{"compound": "HoZn3P3", "space_group": "P6_3/mmc", "method": "DFT-r2SCAN", "E(VB) − E(VB−1) [eV]": 0.00}
{"compound": "NaTlSnF6", "space_group": "P312", "method": "DFT-r2SCAN", "E(VB) − E(VB−1) [eV]": 1.75}